orthorhombic Mg3B2O6 [No. 58], +0.75% biaxial strain in the (010) plane | PET-MAD-S 1.6 (machine-learned potential) | E_strain 1.028 meV atom⁻¹ | average in-plane stress (σ_xx + σ_yy)/2 (tensile > 0) 2.353 GPa
cubic SiGe7 [No. 215], +1.6% biaxial strain in the (111) plane | Tersoff (force field) | E_strain 6.486 meV atom⁻¹ | average in-plane stress (σ_xx + σ_yy)/2 (tensile > 0) 2.840 GPa
rhombohedral SiGe [No. 166], +1.5% uniaxial strain along [0001] | DFT-LDA | E_strain 2.367 meV atom⁻¹ | uniaxial stress σ (positive in tension) 2.439 GPa
Li3Co2NiO6 [C2/m], -1.6% biaxial strain in the (001) plane | PET-OMat-S (machine-learned potential) | E_strain 3.225 meV atom⁻¹ | average in-plane stress (σ_xx + σ_yy)/2 (tensile > 0) -3.980 GPa
wurtzite indium phosphide, +4.5% uniaxial strain along [0001], other dimensions held | DFT (PBEsol) | E_strain 18.81 meV atom⁻¹ | uniaxial stress σ (positive in tension) 5.422 GPa
Ge3SiO8 [C2/m], -2.4% uniaxial strain along [100] | PET-OMAD-S (machine-learned potential) | E_strain 3.591 meV atom⁻¹ | uniaxial stress σ (positive in tension) -5.417 GPa
tetragonal Hf3ZrO8 [No. 111], -3.6% biaxial strain in the (001) plane, other dimensions held | DFT (r2SCAN) | E_strain 64.11 meV atom⁻¹ | average in-plane stress (σ_xx + σ_yy)/2 (tensile > 0) -27.35 GPa
tetragonal PbZnO2 [No. 99], +2.4% uniaxial strain along [110] | rVV10 (remark: doubtful: it includes the strain energy of another functional's geometry) | E_strain 0.585 meV atom⁻¹
Ga3TeSeS, free-standing 2D crystal, +0.75% biaxial strain in its plane | PET-OMat-S (machine-learned potential) | E_strain 0.910 meV atom⁻¹ | mean normal membrane stress (tension positive) 0.593 N/m
lanarkite (Pb2SO5), +2% biaxial strain in the (001) plane, other dimensions held | PET-OMAD-S (machine-learned potential) | E_strain 4.012 meV atom⁻¹ | average in-plane stress (σ_xx + σ_yy)/2 (tensile > 0) 1.906 GPa
tetragonal Fe2CoNi [No. 123], -1% biaxial strain in the (100) plane | MEAM (force field) | E_strain 0.454 meV atom⁻¹ | average in-plane stress (σ_xx + σ_yy)/2 (tensile > 0) -0.599 GPa
cubic rubidium chloride (RbCl) [No. 221], -0.5% biaxial strain in the (110) plane | DFT (PBEsol) | E_strain 0.248 meV atom⁻¹ | average in-plane stress (σ_xx + σ_yy)/2 (tensile > 0) -0.200 GPa
Ga8P7Sb [Cm], +4.5% uniaxial strain along [010] | PET-OMat-S (machine-learned potential) | E_strain 14.09 meV atom⁻¹ | uniaxial stress σ (positive in tension) 4.492 GPa
Ta6GeSi [Pm-3], -1% biaxial strain in the (110) plane | SevenNet-0 (machine-learned potential) | E_strain 2.676 meV atom⁻¹ | average in-plane stress (σ_xx + σ_yy)/2 (tensile > 0) -2.528 GPa
trigonal HfZrS4 [No. 164], +3% biaxial strain in the (0001) plane | DFT-LDA | E_strain 19.52 meV atom⁻¹ | average in-plane stress (σ_xx + σ_yy)/2 (tensile > 0) 4.785 GPa
tetragonal TiCo2Ni [No. 123], +0.8% biaxial strain in the (100) plane | MACE-MPA-0 (machine-learned potential) | E_strain 1.506 meV atom⁻¹ | average in-plane stress (σ_xx + σ_yy)/2 (tensile > 0) 2.514 GPa
monoclinic Pb7Bi4Se13 [No. 12], +1% uniaxial strain along [100] | PET-OMAD-S (machine-learned potential) | E_strain 0.293 meV atom⁻¹ | uniaxial stress σ (positive in tension) 0.323 GPa
wurtzite aluminum antimonide [No. 186], -0.75% uniaxial strain along [0001] | r²SCAN+D3(BJ) | E_strain 0.659 meV atom⁻¹ | uniaxial stress σ (positive in tension) -0.842 GPa
trigonal WMo3N4 [No. 164], -2.25% uniaxial strain along [0001], other dimensions held | PET-MAD-S 1.6 (machine-learned potential) | E_strain 9.225 meV atom⁻¹ | uniaxial stress σ (positive in tension) -13.44 GPa
rhombohedral In2Ga2AlAs5 [No. 160], +3% biaxial strain in the (0001) plane, other dimensions held | PET-MAD-S 1.6 (machine-learned potential) | E_strain 19.38 meV atom⁻¹ | average in-plane stress (σ_xx + σ_yy)/2 (tensile > 0) 3.917 GPa
SiGe3 [P3m1], -1.5% biaxial strain in the (0001) plane | Tersoff (force field) | E_strain 6.104 meV atom⁻¹ | average in-plane stress (σ_xx + σ_yy)/2 (tensile > 0) -3.035 GPa
KCuNbN2 [P-4m2], -0.8% biaxial strain in the (100) plane | PET-MAD-S 1.6 (machine-learned potential) | E_strain 0.701 meV atom⁻¹ | average in-plane stress (σ_xx + σ_yy)/2 (tensile > 0) -0.782 GPa
monoclinic NiAl7 [No. 12], -1.5% biaxial strain in the (001) plane | MACE-MPA-0 (machine-learned potential) | E_strain 2.493 meV atom⁻¹ | average in-plane stress (σ_xx + σ_yy)/2 (tensile > 0) -1.768 GPa
InAsS4, free-standing 2D crystal, +2% biaxial strain in its plane | MACE-MPA-0 (machine-learned potential) | E_strain 5.876 meV atom⁻¹ | mean normal membrane stress (tension positive) 1.193 N/m
rhombohedral GeSi4 [No. 166], -1.5% biaxial strain in the (0001) plane, other dimensions held | Tersoff (force field) | E_strain 6.940 meV atom⁻¹ | average in-plane stress (σ_xx + σ_yy)/2 (tensile > 0) -3.721 GPa
tetragonal In3GaSe4 [No. 97], +2.4% biaxial strain in the (110) plane | PET-MAD-S 1.6 (machine-learned potential) | E_strain 5.620 meV atom⁻¹ | average in-plane stress (σ_xx + σ_yy)/2 (tensile > 0) 1.336 GPa
A15 V3Pt [No. 223], +2% uniaxial strain along [001] | PET-OMat-S (machine-learned potential) | E_strain 5.131 meV atom⁻¹ | uniaxial stress σ (positive in tension) 5.857 GPa
monoclinic MgGa2S2Se2 [No. 5], +2.25% biaxial strain in the (001) plane, other dimensions held | DFT (PBEsol) (remark: doubtful) | E_strain 6.316 meV atom⁻¹
trigonal Pb6SeTe5 [No. 164], +1% uniaxial strain along [11-20] | DFT (r2SCAN) | E_strain 0.515 meV atom⁻¹ | uniaxial stress σ (positive in tension) 0.495 GPa
trigonal NbWAl10 [No. 149], +3% biaxial strain in the (0001) plane, other dimensions held | MACE-MPA-0 (machine-learned potential) | E_strain 24.84 meV atom⁻¹ | average in-plane stress (σ_xx + σ_yy)/2 (tensile > 0) 7.777 GPa
HfO2 [Pca21], -2.4% uniaxial strain along [010], other dimensions held | DFT (PBEsol) | E_strain 8.030 meV atom⁻¹ | uniaxial stress σ (positive in tension) -9.844 GPa
Cd2Zn2S3Se [P3m1], +1.5% biaxial strain in the (0001) plane, other dimensions held | r²SCAN+rVV10 | E_strain 4.560 meV atom⁻¹ | average in-plane stress (σ_xx + σ_yy)/2 (tensile > 0) 2.063 GPa